monoclinic Cs2 O6 Sb1 V1 [P21/m, no. 11]; r²SCAN; E_f: -2.17 eV per atom
NaBaP [P-62m]; r²SCAN; E_f: -0.98 eV per atom
cubic C1 Pb1 Th3 [Pm-3m, no. 221]; GGA-PBEsol; E_f: -0.30 eV per atom
In2Al2Si3O10 [Fdd2]; r2SCAN+rVV10; E_f: -2.72 eV per atom
orthorhombic Co1 Ni1 Si6 Tb1 [Cmcm, no. 63]; r²SCAN; E_f: -0.45 eV per atom
cubic In2 Li1 Rh1 [Fm-3m, no. 225]; r2SCAN+rVV10; E_f: -0.50 eV per atom
rhombohedral Bi2 Li3 Pt2 [R3m, no. 160]; r2SCAN+rVV10; E_f: -0.51 eV per atom
Cs4CaMg3F12 [R-3m]; r²SCAN; E_f: -3.58 eV per atom